Calculated properties

LiYSi in P-62m, biaxially strained by -3.6% in the (0001) plane by GGA-PBEsol → average volume per atom 18.5 Å3/atom